Simulation summary

CsCl-type IrAl(110) / 4 atomic planes of hcp Ru(0001) / CsCl-type IrAl(110) junction, listed bottom to top, 5:10:5 surface-cell match, strain ≤ 3.2%, close-packed rows parallel
functional: r2SCAN meta-GGA
remark: an idealized interface
net Bader charge per unit area on the bottom IrAl layer: 2.6 e/nm²
net Bader charge per unit area of the Ru: -5.2 e/nm²
net charge per unit area of the upper IrAl from Bader analysis: 2.6 e/nm²

7 atomic planes of B1 TaN(111), N-terminated, between CsCl-type IrAl(110) electrodes, bottom/middle/top, surface cell ratio 8:12:8, ε_max = 3.2%, in-plane rotation of close-packed rows between adjacent crystals 7° (lower interface), 7° (upper interface)
functional: r2SCAN meta-GGA
remark: an idealized interface; a layer is distorted or partly rebuilt; a lower structure may exist
net Bader charge per unit area on the bottom IrAl layer: 4.3 e/nm²
net charge per unit area of the TaN from Bader analysis: -8.7 e/nm²
net charge per unit area of the upper IrAl from Bader analysis: 4.3 e/nm²